* Zn3HgW2O8 in P1, +2.4% uniaxial strain along [001], other dimensions held: r2SCAN calculated min. direct gap 1.702 eV